DFT results

[DFT-r2SCAN] cubic InS [F4̄3m, no. 216], at 1.5 GPa: DOS within ~0.2 eV of EF = 0.595 states/eV per atom, mean magnitude of the group velocity on the Fermi surface = 4.555 10⁵ m/s, enthalpy difference with respect to the I4/mmm structure = 413.7 meV per atom
[DFT-HSE06] Ag2AuIn [P4/mmm], on the lattice of Ni2AuIn: DOS within ~0.2 eV of EF = 0.200 states/eV per atom, mean magnitude of the group velocity on the Fermi surface = 15.80 10⁵ m/s
[TM] B2 RuGa [Pm-3m], -1.5% biaxial strain in the (001) plane: DOS within ~0.2 eV of EF = 0.849 states/eV per atom, mean magnitude of the group velocity on the Fermi surface = 4.978 10⁵ m/s, energy relative to the unstrained structure = 6.616 meV per atom, average in-plane stress (tensile positive) = -4.988 GPa
[DFT-HSE06] cubic ZnSe [Fm3̄m, no. 225], at 4 GPa: DOS within ~0.2 eV of EF = 0.141 states/eV per atom
[DFT-PBEsol] tetragonal AlCu₄Sc₅ [P4/mmm, no. 123], +3% axial strain in the [100] direction: DOS within ~0.2 eV of EF = 0.710 states/eV per atom, energy relative to the unstrained structure = 3.608 meV per atom, uniaxial stress σ (positive in tension) = 2.173 GPa
[DFT-r2SCAN] tetragonal Sn₅Co₄Fe [P4/mmm, no. 123], at the lattice parameters of FeCo₄Al₅: DOS within ~0.2 eV of EF = 0.649 states/eV per atom
[OFR2] tetragonal Al₄Ni [I4/m, no. 87], +1.2% (001) biaxial strain: DOS within ~0.2 eV of EF = 0.425 states/eV per atom
[DFT-HSE06] Mn2FeGe3 [Cmmm]: DOS within ~0.2 eV of EF = 0.295 states/eV per atom, spin polarization P close to the Fermi level = 2.44 %, max. atomic spin moment ms = 3.918 Bohr magnetons
[DFT-HSE06] hexagonal Al₆MnGe₂ [P6̄2m, no. 189], at the lattice parameters of MnAl₆Si₂: DOS within ~0.2 eV of EF = 0.213 states/eV per atom, G_VRH = 65.94 GPa, VRH-averaged elastic modulus E = 166.6 GPa, second-order elastic constant C11 = 214.4 GPa, second-order elastic constant C12 = 83.12 GPa, second-order elastic constant C13 = 76.77 GPa
[DFT-r2SCAN] monoclinic Sn₂Pt₃NiLa₄ [Cm, no. 8]: DOS within ~0.2 eV of EF = 0.659 states/eV per atom
[DFT (LDA)] cubic MoCl₃ [Pm3̄m, no. 221] (remark: doubtful: a missing or small moment may come from starting with too little spin, or none): DOS within ~0.2 eV of EF = 1.199 states/eV per atom, mean magnitude of the group velocity on the Fermi surface = 4.047 10⁵ m/s
[DFT-r2SCAN] rhombohedral Ti₂WSi₂C₅ [R3m, no. 160], at 5 GPa: DOS within ~0.2 eV of EF = 0.320 states/eV per atom
[DFT (LDA)] hexagonal RuTiAs [P6̄2m, no. 189]: DOS within ~0.2 eV of EF = 0.778 states/eV per atom
[HSE12s] orthorhombic Ga₂AgBa [Cmcm, no. 63]: DOS within ~0.2 eV of EF = 0.429 states/eV per atom
[optPBE-vdW] trigonal Sc₂KI₆ [P3̄1m, no. 162]: DOS within ~0.2 eV of EF = 1.302 states/eV per atom
[TASK] rhombohedral Al₃PtTa₂ [R3̄m, no. 166]: DOS within ~0.2 eV of EF = 0.353 states/eV per atom
[SOGGA] orthorhombic Ni₅Mn₃ [Cmmm, no. 65], -2% axial strain in the [010] direction: DOS within ~0.2 eV of EF = 0.879 states/eV per atom, spin polarization P close to the Fermi level = 18.84 %, max. atomic spin moment ms = 3.262 Bohr magnetons
[mBEEF] tetragonal MnScNS [P4/mmm, no. 123]: DOS within ~0.2 eV of EF = 0.216 states/eV per atom, mean magnitude of the group velocity on the Fermi surface = 5.912 10⁵ m/s, spin polarization P close to the Fermi level = 14.07 %, max. atomic spin moment ms = 4.212 Bohr magnetons
[r²SCAN+SOC] monoclinic MnTiTe₄ [C2/m, no. 12]: DOS within ~0.2 eV of EF = 0.396 states/eV per atom, max. atomic spin moment ms = 3.707 Bohr magnetons, largest single-atom μ_orb (magnitude) = 0.058 Bohr magnetons
[vdW-DF2] AcRuCoO6 [P312]: DOS within ~0.2 eV of EF = 0.445 states/eV per atom, spin polarization P close to the Fermi level = 84.98 %, max. atomic spin moment ms = 1.372 Bohr magnetons
[WC] BaSr2FeO5 [Immm], no spin: DOS within ~0.2 eV of EF = 0.750 states/eV per atom
[v2-sregTM] tetragonal Ni₂RhW [P4/mmm, no. 123]: DOS within ~0.2 eV of EF = 1.338 states/eV per atom, mean magnitude of the group velocity on the Fermi surface = 2.141 10⁵ m/s
[r²SCAN+rVV10] cubic AlNiTa₆ [Pm3̄, no. 200]: DOS within ~0.2 eV of EF = 1.268 states/eV per atom
[LAK] tetragonal CuO [P4₂/mmc, no. 131], under +3% shear between [001] and [100]: DOS within ~0.2 eV of EF = 0.539 states/eV per atom, mean magnitude of the group velocity on the Fermi surface = 3.026 10⁵ m/s
[HISS+SOC] monoclinic GaZnLa [C2/m, no. 12]: DOS within ~0.2 eV of EF = 0.310 states/eV per atom
[DFT (LDA)] monoclinic TiSn₂Te₂Se₄ [C2/m, no. 12]: DOS within ~0.2 eV of EF = 0.594 states/eV per atom
[DFT (LDA)] hexagonal BiInAuNi₃ [P6̄m2, no. 187]: DOS within ~0.2 eV of EF = 0.517 states/eV per atom
[DFT-PBEsol] Ru, -1.5% axial strain in the [112̄0] direction: DOS within ~0.2 eV of EF = 0.788 states/eV per atom, mean magnitude of the group velocity on the Fermi surface = 6.642 10⁵ m/s, energy relative to the unstrained structure = 5.635 meV per atom, uniaxial stress σ (positive in tension) = -8.752 GPa
[DFT-PBEsol] orthorhombic SnAu₂Ag₅Sb [Imm2, no. 44]: DOS within ~0.2 eV of EF = 0.274 states/eV per atom
[DFT-r2SCAN] tetragonal Al₂Co₅Ti₃ [P4/mmm, no. 123], +2.4% (001) biaxial strain: DOS within ~0.2 eV of EF = 0.391 states/eV per atom, spin polarization P close to the Fermi level = 85.70 %, max. atomic spin moment ms = 1.274 Bohr magnetons
[DFT-PBEsol] Pd2BiTe [P-6m2], +2.4% uniaxial strain along [1-100]: DOS within ~0.2 eV of EF = 0.517 states/eV per atom, mean magnitude of the group velocity on the Fermi surface = 5.788 10⁵ m/s, energy relative to the unstrained structure = 2.242 meV per atom, uniaxial stress σ (positive in tension) = 1.387 GPa
[optB86b-vdW] rhombohedral WC₂ [R3̄m, no. 166], at the lattice parameters of WB₂: DOS within ~0.2 eV of EF = 0.339 states/eV per atom, mean magnitude of the group velocity on the Fermi surface = 7.417 10⁵ m/s